Computed values

With rev-vdW-DF2, we obtain for CHCCH/TiN(100) with mixed N/Ti termination a shortest bond from adsorbate C to surface Ti of 2.14 Å, a C-H bond length within the adsorbate of 1.09 Å and a C-C bond length within the adsorbate of 1.31 Å.